Calculated properties

DFT-HSE06 predicts that SrBeSbH in #156 has a computed minimum direct band gap of 2.76 eV.

DFT-HSE06 gives AgV$_{3}$O$_{8}$ in #11 a computed minimum direct band gap of 2.68 eV, a density of 4.12 g/cc and a ΔE vs. competing phases of 8 meV per atom.

DFT-r2SCAN predicts that Sm$_{3}$GaO$_{6}$ in #36 (remark: 4f levels left out) has a computed minimum direct band gap of 4.47 eV.

DFT-HSE06 predicts that SrGeSe$_{2}$ in #14 has a computed minimum direct band gap of 2.04 eV, a computed band gap including spin-orbit coupling of 2.00 eV, a density of 4.55 g/cc and a ΔE vs. competing phases of 38 meV per atom.

HSE06+D3 predicts that Cs$_{3}$Hg$_{2}$MnCl$_{9}$ in #166 has a computed minimum direct band gap of 2.32 eV, a computed band gap including spin-orbit coupling of 2.25 eV and a density of 4.44 g/cc.

DFT-HSE06 predicts that HfMoO$_{4}$ in #65 has a computed minimum direct band gap of 1.15 eV.

DFT-HSE06 predicts that K$_{3}$BrCl$_{2}$ in #164 has a computed minimum direct band gap of 5.80 eV.

DFT-HSE06 predicts that tetragonal TlInTe2 in I4/mcm has a computed minimum direct band gap of 1.21 eV and a computed band gap including spin-orbit coupling of 0.98 eV. As measured, it has a band gap of 0.86 eV (indirect).

DFT-HSE06 predicts that KYSiS4 in P21 has a computed minimum direct band gap of 3.91 eV.

HSE06+D3 gives Sb(SO$_{4}$)F$_{3}$ in #19 a computed minimum direct band gap of 5.21 eV, a density of 3.70 g/cc and a ΔE vs. competing phases of -57 meV per atom.

DFT-HSE06 predicts that BaNb$_{4}$O$_{11}$ in #182 has a computed minimum direct band gap of 4.31 eV and a computed band gap including spin-orbit coupling of 4.07 eV.

DFT-HSE06 gives TlTeS in #14 a computed minimum direct band gap of 0.62 eV.